compound, space group, case, theory, remark, highest optical phonon frequency at Γ [1/cm]
monoclinic Ag4 Sc1 Y1, C2/m, "under biaxial strain of +1.5% in the (010) plane, other dimensions fixed", DFT-r2SCAN, without LO-TO splitting, 209
Al2In2N2PAs, Pmm2, -, DFT-r2SCAN, without LO-TO splitting, 567